First-principles data

crystal	space group	expt.	method	calculated band gap [eV]
Ti7O12	No. 174	-	DFT (PBE)	0.00
Au(BF4)F	No. 85	-	r2SCAN meta-GGA	0.82
Li2LaAgP2	No. 156	-	HSE06 hybrid DFT	0.84
Na2YbCdSb2	No. 26	-	r2SCAN meta-GGA	0.10
K3BiBr3Cl3	Pc	-	HSE06 hybrid DFT	4.77
RbMn4AsS3	I4mm	-	r²SCAN+rVV10	0.00
RuVO4	Cmmm	-	r2SCAN meta-GGA	0.00
Na4CdO3	No. 2	-	r2SCAN meta-GGA	1.69
KAs2BrCl6	No. 46	-	an optimally tuned hybrid with spin-orbit coupling	5.43
BaGe2S5	No. 157	-	HSEsol	2.47
Sr2CeO4	No. 55	-	DD-r²SCANH with spin-orbit coupling	5.04
NaCa2P	No. 166	-	HSE06 hybrid DFT	0.00
Li2CaMgN2	No. 122	-	HSE06 hybrid DFT	3.34
KLiZnO2	No. 12	-	HSE06 hybrid DFT	3.96
LiZrPdTl	No. 216	-	HSE06 hybrid DFT	0.76
LiTlS2	No. 122	-	HSE06 hybrid DFT	2.20
CaZn3S4	No. 215	-	r²SCANh	3.25
PbSiS3	No. 64	-	r2SCAN meta-GGA	2.57
SrSnN2	No. 166	-	DD-RSH-CAM with spin-orbit coupling	2.24
CsAgO	No. 139	-	HSE06 hybrid DFT	2.76
Ca3Ag2Zn2P4	No. 164	-	HSE06 hybrid DFT	0.08
Mn2Ni3Sb2	No. 122	-	r2SCAN meta-GGA	0.00
Na2TiN2	No. 132	-	HSEsol	3.01
SnWO4	No. 5	SnWO4 (β, P213): optical gap = 2.91 eV (powder, microcubes)	r2SCAN meta-GGA	2.17
BaB2O4	No. 60	BaB2O4 (β, R3c): band gap = 6.2 eV	DD-r²SCANH with spin-orbit coupling	8.54
RbAuCl3	No. 12	-	HSEsol	2.03
CsBi2F7	No. 166	-	HSE06 hybrid DFT	5.91
CaFe4O6	No. 63	-	r²SCAN+U	0.45
NaAl3P2Se2	No. 115	-	an optimally tuned hybrid with spin-orbit coupling	3.34
elpasolite (K2NaAlF6)	-	-	DD-RSH-CAM	14.19
ThRhAs	No. 216	-	HSE06 hybrid DFT	1.19
InAl3Se6	No. 7	-	HSE06 hybrid DFT	2.37